With PBEsol+D3(BJ), we obtain for a (101) slab of Ag₉Cu (P4/mmm, No. 123) (8.5 Å thick film) a mean density of states in a window of roughly ±0.2 eV centred on EF of 0.304 states/eV per atom.
With WC, we obtain for Ge substituting for O (site 1 of 3) in strontium orthostannate (Sr₂SnO₄) (P4₂/ncm, No. 138) (1 of 16 replaced) a theoretical electronic gap between occupied and empty levels of 0.000 eV.
With DFT (LDA), we obtain for Bi substituting for Sr in BaO₆Sc₂Sr₂ (I4/mmm, No. 139) (1 of 6 replaced) (remark: doubtful) a net magnetic moment of the simulation cell (spin only) of 0.124 Bohr magnetons and a largest on-site spin moment of 0.012 Bohr magnetons.
Calculations on Br₂ISc (C2/m, No. 12) with r2SCAN+D3(BJ)-ATM+SOC yield a direction-averaged hole mass mh (harmonic mean) of 0.816 m₀.
Calculations on La substituting for Th (4-fold site) in thorium(IV) nitride (Th₃N₄) (R-3m, No. 166) (1 of 21 replaced) with PET-OMat-S (machine-learned potential) yield a substitution energy E_sub of 1.6 eV.
Calculations on a (100) slab of CsNa₂S₄Ta (I-42m, No. 121) (3.6 Å thick film) with DFT-HSE06 yield an ionization energy of 6.2 eV.
Calculations on a (100) slab of CuGa₂LaZn (I-4m2, No. 119) (4.3 Å thick film) with BEEF-vdW yield a work function φ of 4.0 eV.
Calculations on BaPd₅ (P6/mmm, No. 191) with DFT-PBEsol yield a mean density of states in a window of roughly ±0.4 eV centred on EF of 0.866 states/eV per atom.
With DFT-PBEsol, we obtain for F₄Tl₂Zn (I4/mmm, No. 139) a wavenumber of the lowest-lying optical phonon at the Brillouin zone centre (negative if imaginary) of 32.96 cm-1.
Calculations on GaHfPdRu (I-4m2, No. 119) with r2SCAN+rVV10 yield a mean density of states in a window of roughly ±0.2 eV centred on EF of 0.251 states/eV per atom and a mean Fermi speed of 7.276 10⁵ m/s.
Calculations on Li₅Ni₇ (Pmm2, No. 25) with DFT-r2SCAN yield a ρ_calc of 5.379 g/cc, a mean distance to the closest neighbouring atom of 2.406 Å, a cell parameter a of 2.456 Å, a length of lattice vector b of 7.548 Å, a lattice constant c of 7.419 Å and an avg. distance from Li to its 12 NNs of 2.588 Å.
Calculations on a film with its surfaces parallel to the (101) planes of TiZn₃Zr₂ (thickness ≈ 12 Å, indexed as {310} in the underlying cubic cell) with DFT-r2SCAN (remark: doubtful: the cells may be in different spin or electronic states, so their differences needn't come from the stated change) yield a mean density of states in a window of roughly ±0.2 eV centred on EF of 0.856 states/eV per atom.